Simulation summary

HSE06 ΔSCF on r2SCAN geometries gives an In atom (neighbours O at 2.14, 2.16, 2.19, 2.20 and 2.20 Å; H at 1.92 Å; nearest metal In at 3.12 Å; 1.92 Å from the defect) at an O vacancy holding one H (charge -1; as H on metal; the missing O was bonded to 3 In and 1 Ga; nearest metals In at 2.1 Å, In at 2.3 Å, Ga at 2.4 Å, In at 2.6 Å and Ga at 3.7 Å) in InGaZnO4 in the amorphous phase (remark: not checked against measurements; a learned potential made the glass; metals trap two of the electrons, and in HSE06 such forms are almost never as stable as charge +1; without the cell's charged background, about 0.2 eV higher per unit of positive charge) an In 3d XPS binding energy shift vs. the mean over In atoms in the defect-free film of -0.27 eV.